First-principles data

InGaZnO4 (amorphous, low density, 5.53 g/cm³), O atom (neighbours Ga at 1.85 Å (which has 4 O), Ga at 1.86 Å (4 O), In at 2.21 Å (5 O); 2.96 Å from the defect) at an O vacancy holding one H (charge +1; as H on metal; the missing O was bonded to 2 In and 1 Ga; nearest metals Ga at 2.0 Å, In at 2.1 Å, In at 2.7 Å, Ga at 3.0 Å and Zn at 3.3 Å) / HSE06 ΔSCF on r2SCAN geometries (remark: not checked against measurements; a learned potential made the glass; without the cell's charged background, about 0.2 eV higher per unit of positive charge) / O 1s core-level binding energy shift relative to the O average in the defect-free film: 0.27 eV